Simulation summary

formula & case & method & remark & NQCC C_Q for ¹⁷O [MHz] \\
\hline
amorphous InGaZnO4 (cooled at 270 K/ps) & O atom (bonded to 3 In and 1 Zn; 2.83 Å from the defect) at an O vacancy holding one H (charge +1; as H on metal; the missing O was bonded to 2 In and 2 Zn; nearest metals Zn at 2.0 Å, Zn at 2.0 Å, In at 2.1 Å, Zn at 3.2 Å and Ga at 3.3 Å) & LAK on r²SCAN geometries & such values missed their lab check; a learned potential made the glass; includes a lasting rearrangement of the glass & 2.25 \\